[r2SCAN] GaNi3La3 (No. 63): interband part of Im ε(ω) at a photon energy of 3 eV = 13, interband part of Im ε(ω) at a photon energy of 5 eV = 5.9
[r2SCAN] CaLa3Ir8 (R3m): interband part of Im ε(ω) at a photon energy of 3 eV = 14, interband part of Im ε(ω) at a photon energy of 5 eV = 8.7
[r2SCAN] Fe2MgLa2 (No. 65): interband part of Im ε(ω) at a photon energy of 3 eV = 11, interband part of Im ε(ω) at a photon energy of 5 eV = 4.8
[r2SCAN] ZrRh2Si2 (I4/mmm): interband part of Im ε(ω) at a photon energy of 0.5 eV = 29, interband part of Im ε(ω) at a photon energy of 0.75 eV = 25, interband part of Im ε(ω) at a photon energy of 1 eV = 25, interband part of Im ε(ω) at a photon energy of 1.25 eV = 23, interband part of Im ε(ω) at a photon energy of 1.5 eV = 23, interband part of Im ε(ω) at a photon energy of 2 eV = 20